Computed values

When NiFeSe2 in P-4m2, tetragonal is calculated with PBEsol+DMFT (remark: not the ground state), the largest local d moment surviving at long times in the paramagnet is 1.874 Bohr magnetons, the largest instantaneous d-shell magnetic moment is 2.461 Bohr magnetons and the quasi-particle mass in units of the bare band mass is 2.900.